First-principles data

Ti substituting for Si at the (113) twin boundary in C54 TiSi2, most stable site, one antisite atom per 0.72 nm², with a the shortest axis and c the longest; DFT-r2SCAN; r_min(Ti-Si), measured from the antisite atom: 2.62 Å; nearest-neighbour Ti-Ti distance of the antisite atom: 2.80 Å; Bader charge on the Ti antisite atom: 1.15 e; Ti-antisite magnetic moment (Hirshfeld): 0.00 μB; V_Voronoi of the Ti antisite atom: 15.6 Å3